When AuZn$_2$Ge in P4/mmm is calculated with PET-OMAD-S (machine-learned potential) (remark: doubtful: the cell is unstable against strain in DFT), the elastic tensor component C$_{11}$ is 87.20 GPa, the elastic tensor component C$_{12}$ is 101.9 GPa, the elastic tensor component C$_{13}$ is 86.53 GPa, the elastic tensor component C$_{33}$ is 167.7 GPa and the elastic tensor component C$_{44}$ is 19.35 GPa.

When C6H10Te6 in C2 (at 6 GPa) is calculated with r²SCAN+D4, the average volume per atom is 13.0 Å³ per atom.